Task: estimate the DFT (r2SCAN) result for HoRh3B2 (space group No. 191).
Answer: states at the Fermi level 0.35 per eV per atom

Task: estimate the DFT (r2SCAN) result for Mg4Pd15Sb (space group No. 123).
Answer: plasma frequency 3.85 eV, rms Fermi velocity 3.41 ×10⁵ m/s, resistivity times mean free path 14.4 ×10⁻¹⁶ Ω m², lowest plasma frequency 3.53 eV, highest plasma frequency 4.00 eV and resistivity times mean free path along best axis 13.2 ×10⁻¹⁶ Ω m²

Q: What does r2SCAN+rVV10 give for EuAcS2 (space group No. 123)?
A: The interband ε2 (3 eV) is 0.91 and the interband ε2 (5 eV) is 3.4.

Task: estimate the DFT (r2SCAN) result for Y6UO12 (space group No. 148).
Answer: shear modulus 63.0 GPa, Young's modulus 165 GPa, Poisson ratio 0.31, density 5.98 g/cm³, hydrostatic bulk modulus 147 GPa and universal anisotropy index 0.46

Q: What does DFT (r2SCAN) give for Pd12ZnBi3 (space group No. 123)?
A: The permittivity at 633 nm (ε1) is -2.7 and the permittivity at 633 nm (ε2) is 39.

Q: What does r2SCAN+rVV10 give for C6H13NO2 (space group P1)?
A: The hole mass (at 3° from b) is 2.4 m_e and the hole mass (at 10° from the normal to the bc plane) is 16 m_e.

Q: What does r2SCAN+rVV10 give for Ba3OS2 (space group No. 164)?
A: The distance to the next valence band is 0.00 eV.

Task: estimate the r2SCAN+rVV10 result for RaSrBiAt (space group R3m).
Answer: electrons per atom (filled shells, Bi 6s) 1.8, band centre from the valence band top (filled shells, Bi 6s) -9.07 eV, electrons per atom (filled shells, Bi 6p) 5.0, band centre from the valence band top (filled shells, Bi 6p) -0.56 eV, electrons per atom (filled shells, At 6p) 5.7 and band centre from the valence band top (filled shells, At 6p) -3.54 eV

Task: estimate the DFT (r2SCAN) result for Ca3Mg4Si4 (space group No. 71).
Answer: interband ε2 (0.5 eV) 2.3, interband ε2 (0.75 eV) 1.3, interband ε2 (1 eV) 2.1, interband ε2 (1.25 eV) 2.6, interband ε2 (1.5 eV) 5.5 and interband ε2 (2 eV) 18

Task: estimate the DFT (r2SCAN) result for NbGe2 (space group I4/mmm).
Answer: quadrupole coupling size (Ge) 2.44 MHz and highest NQR line (Ge) 0.407 MHz

Task: estimate the DFT (r2SCAN) result for Ca2Pt3AgGa4 (space group No. 115).
Answer: states at the Fermi level 0.50 per eV per atom

Q: What does r2SCAN+U give for quadruple perovskite TmCu3Mn4O12 (remark: 4f levels left out)?
A: The net moment without 4f moments is 10.00 μB per formula unit, the magnetisation without 4f moments is 0.61 T and the spin polarisation at Fermi level percent without 4f moments is 100.

Task: estimate the DFT (r2SCAN) result for HfV4Mo (space group No. 216).
Answer: unscreened plasma energy of free electrons 3.00 eV, lowest plasmon 10.13 eV, sunlight absorbed by an opaque piece 37 %, daylight through a 10 nm film 11 % and mean interband ε2 from 800 to 2500 nm 47

Q: What does r2SCAN+U give for CuFeCm2O6 (space group P21/c)?
A: The sizes of spin moments (with spin-orbit coupling, Cu) is 0.89 μB, the sizes of spin moments (with spin-orbit coupling, Fe) is 3.79 μB, the sizes of spin moments (with spin-orbit coupling, Cm) is 6.19 μB and the net spin moment (with spin-orbit coupling) is 3.00 μB per formula unit.

Task: estimate the r2SCAN+rVV10 result for BaIn2Te4 (space group No. 97).
Answer: nearest neighbours (In–Te) 2.82 Å and nearest neighbours (Ba–Te) 3.62 Å

Task: estimate the DFT (r2SCAN) result for Zr3Ni12In (space group No. 123) (remark: metallic, and in good metals electrons carry most of the heat).
Answer: bulk over shear modulus 2.14, longitudinal sound speed 5.79 km/s, transverse sound speed 3.11 km/s, mean sound speed 3.47 km/s, Debye temperature 442 K and minimum lattice thermal conductivity 1.2 W/(m K)

Task: estimate the DFT (r2SCAN) result for LiTlP2O7 (space group No. 4).
Answer: distance to the next valence band 0.00 eV

Q: What does hybrid DFT (HSE06) give for NaCaGdF6 (space group P3)?
A: The calculated least direct gap is 9.79 eV.

Q: What does r2SCAN+rVV10 give for K3H2Cl (space group No. 164)?
A: The mean Bader charge (K) is 0.80 e, the mean Bader charge (H) is -0.78 e and the mean Bader charge (Cl) is -0.85 e.

Q: What does r2SCAN+U give for SrBiCr2O6 (space group No. 1)?
A: The nearest neighbours (Cr–O) is 1.84 Å, the nearest neighbours (Bi–O) is 2.24 Å and the nearest neighbours (Sr–O) is 2.51 Å.

Q: What does DFT (r2SCAN) give for SrPt4Si4 (space group No. 97)?
A: The states at the Fermi level per eV per atom of its element (Sr 4d) is 0.24, the states at the Fermi level per eV per atom of its element (Pt 5d) is 0.067 and the states at the Fermi level per eV per atom of its element (Si 3p) is 0.093.

Task: estimate the DFT (r2SCAN) result for HfTiGa2 (space group No. 123).
Answer: plasma frequency 4.68 eV, rms Fermi velocity 5.18 ×10⁵ m/s, resistivity times mean free path 12.5 ×10⁻¹⁶ Ω m², lowest plasma frequency 4.30 eV, highest plasma frequency 4.86 eV and resistivity times mean free path along best axis 12.0 ×10⁻¹⁶ Ω m²

Q: What does DFT (r2SCAN) give for ScCo3Si7 (space group R-3c)?
A: The mean Bader basin volume (Sc) is 10.2 Å³, the mean Bader basin volume (Co) is 13.2 Å³ and the mean Bader basin volume (Si) is 12.9 Å³.

Q: What does DFT (r2SCAN) give for ScPd3Sn2 (space group No. 65)?
A: The width of hyperbolic range is 0.00 eV and the mean interband ε2 from 800 to 2500 nm is 42.